First-principles data

Q: What does r2SCAN give for Ag2ZnTiTe4 (I-4)?
A: The lowest optical phonon at the zone centre (negative if imaginary) is 31.09 cm⁻¹.